crystal  space group  system  theory  result
Ag2MgSiSe4  Pc  -  r²SCAN+rVV10  calculated density 4.90 g cm⁻³; signed distance to the hull of all other phases (positive above) 30 meV/atom; E$_{coh}$ 3.57 eV per atom
lithium copper tungsten oxide Li$_2$CuW$_2$O$_8$  P$\bar{1}$  -  r²SCAN+U  calculated density 6.85 g cm⁻³; signed distance to the hull of all other phases (positive above) -12 meV/atom
gadolinium copper oxide Gd$_3$CuO$_6$  P$\bar{1}$  -  DFT (r2SCAN)  calculated density 7.85 g cm⁻³; signed distance to the hull of all other phases (positive above) 14 meV/atom; E$_{coh}$ 6.27 eV per atom
SrBi$_2$ intermetallic  C2/m  -  r²SCAN+rVV10  calculated density 7.58 g cm⁻³; signed distance to the hull of all other phases (positive above) 114 meV/atom; E$_{coh}$ 2.96 eV per atom; DOS(E$_F$) 0.37 per eV per atom
lead titanium tin oxide Pb$_{18}$TiSnO$_{22}$  I4  no spin  HSE06+D3  calculated density 9.44 g cm⁻³
CNSF5  Pnma  -  r²SCAN+rVV10  calculated density 2.40 g cm⁻³; signed distance to the hull of all other phases (positive above) 445 meV/atom; E$_{coh}$ 3.62 eV per atom
calcium lead oxide Ca$_3$Pb$_2$O$_7$  Cmc2$_1$  -  DFT (r2SCAN)  calculated density 6.32 g cm⁻³; signed distance to the hull of all other phases (positive above) 43 meV/atom; E$_{coh}$ 4.80 eV per atom
holmium indium telluride Ho$_5$In$_2$Te$_2$  Cmce  -  DFT (r2SCAN)  calculated density 8.69 g cm⁻³; signed distance to the hull of all other phases (positive above) -5 meV/atom; DOS(E$_F$) 0.45 per eV per atom
yttrium rhodium silicide YRh$_2$Si$_2$  I4/mmm  -  DFT (r2SCAN)  calculated density 7.17 g cm⁻³; signed distance to the hull of all other phases (positive above) -102 meV/atom; E$_{coh}$ 6.05 eV per atom; DOS(E$_F$) 0.44 per eV per atom
molybdenum chromium silicide MoCr$_{11}$Si$_{24}$  F222  -  r²SCANh  calculated density 5.34 g cm⁻³; signed distance to the hull of all other phases (positive above) 42 meV/atom
Ir$_2$BeGa intermetallic  Fm$\bar{3}$m  -  MS2  calculated density 15.69 g cm⁻³; DOS(E$_F$) 0.20 per eV per atom
palladium gold telluride PdAu$_2$Te$_6$  P$\bar{3}$1m  -  optB86b-vdW  calculated density 9.10 g cm⁻³; signed distance to the hull of all other phases (positive above) -1 meV/atom; DOS(E$_F$) 0.54 per eV per atom
CdHf(BO$_3$)$_2$  R$\bar{3}$  -  DFT (r2SCAN)  calculated density 6.24 g cm⁻³; signed distance to the hull of all other phases (positive above) -14 meV/atom; E$_{coh}$ 6.42 eV per atom
MnTaO4  P2/c  -  r²SCAN+U  calculated density 7.60 g cm⁻³; signed distance to the hull of all other phases (positive above) 5 meV/atom
Cd3TeS2  Fdd2  -  r²SCAN+rVV10  calculated density 5.25 g cm⁻³; signed distance to the hull of all other phases (positive above) 23 meV/atom; E$_{coh}$ 2.78 eV per atom
titanium vanadium boride TiVB$_4$  Immm  -  DFT (r2SCAN)  calculated density 4.84 g cm⁻³; signed distance to the hull of all other phases (positive above) 6 meV/atom; E$_{coh}$ 6.63 eV per atom; DOS(E$_F$) 0.29 per eV per atom